Calculated properties

Task: estimate the DD-RSH-CAM result for the point defect Pd_i in 1T-HfS2.
Answer: distance from the Pd atom to its nearest neighbour, S (charge +2) 2.54 Å, distance from the Pd atom to its nearest neighbour, S (charge +1) 2.52 Å and distance from the Pd atom to its nearest neighbour, S (charge 0) 2.36 Å